DFT results

With r2SCAN+rVV10, we obtain for a Cl atom (in Cl2Sb; bonded to Sb; one of 2 alike) of the adsorbed product of the step O-H* + SbCl3 → O-SbCl2* + HCl on OH-terminated α-cristobalite SiO2(101) bearing 4.9 single Si–OH groups per square nanometer (θ = 0.61 nm⁻²) (remark: the product may have lower forms) a bond length Cl-Sb of 2.36 Å and a height above the adsorbate-free surface's top heavy atom of 2.3 Å.